Calculated properties

a-SiO2 with a surface fluorine concentration of 4.1 at./nm², etch step (*O)SiF3 + HF(g) → *OH + SiF4(g) (HF breaking the last Si-O back bond; once the site has reacted with 2 HF), at the silicon atom originally bound to fluorine at 1.56, 1.57 and 1.57 Å and to oxygen at 1.60 Å, with the 1.60 Å bond being cleaved, 1.45 nm² slab model by RPBE//r2SCAN+rVV10 (remark: r2SCAN+rVV10 missed its lab check on barriers; one patch of a glass that a learned potential made; one site of one small amorphous model; the surface is metastable, as it has a lower form) → activation barrier (from the adsorbed state) 1.52 eV, transition-state energy (relative to the separated reactants) 1.32 eV, reverse barrier (from the adsorbed products) 1.38 eV
2×1-reconstructed Si(100) surface with each dimer atom capped by a single hydrogen atom, reaction Si-H* + BEt3 → Si-BEt2* + C2H6 (ligand exchange on a hydrogen-ended surface), simulation cell of area 1.18 nm² by RPBE//r2SCAN+rVV10 (remark: not checked against measurements) → activation barrier (from the adsorbed state) 1.32 eV, transition-state energy (relative to the separated reactants) 1.73 eV, reverse barrier (from the adsorbed products) 1.51 eV, overall barrier (largest rise from any state to a later one, desorption included) 1.73 eV
Ge(100)-2×1 with the dangling bond of every dimer atom saturated by one Br, etch step (*Ge)2(*GeBr)GeBr + NH3(g) → (*Ge)2(*GeBr)Ge(NH2) + HBr(g) (NH3 replacing Br), in-plane cell area of 1.28 nm² by HSE06-D3(BJ)//r2SCAN+rVV10 with a CCSD(T) cluster correction (remark: r2SCAN+rVV10 missed its lab check on barriers; a higher saddle may lie on the way; no saddle was found) → activation barrier (from the adsorbed state) 0.89 eV, overall barrier (largest rise from any state to a later one, desorption included) 0.89 eV
β-Si3N4(0001) terminated with 6.0 NH2 and 6.0 NH groups per nm², reaction N-H* + Cu(acac)2 → N-Cu(acac)* + Hacac (first ligand exchange), surface supercell of 1.50 nm² by rev-vdW-DF2//r2SCAN+rVV10 (remark: r2SCAN+rVV10 missed its lab check on barriers; a higher saddle may lie on the way; the saddle covers only a later part of the step) → activation barrier (from the adsorbed state) 0.85 eV, transition-state energy (relative to the separated reactants) 0.00 eV, overall barrier (largest rise from any state to a later one, desorption included) 1.36 eV